## non-crystalline HfO$_2$ carrying OH at 6.7 nm⁻², recoil ejection of H from the surface, primary knock-on atom H in the topmost position, 1 H–O bond to the slab, directed along the normal toward vacuum, 1.19 nm² cell, 0 K
DFT (r2SCAN) results
remark: a learned potential made the glass
hydrogen–oxygen bond length to the surface before the kick: 0.96 Å
atoms-in-molecules (AIM) charge on the kicked H before the impulse: 0.61 e
pre-recoil average Bader net charge of the oxygen atoms bonded to it: -1.30 e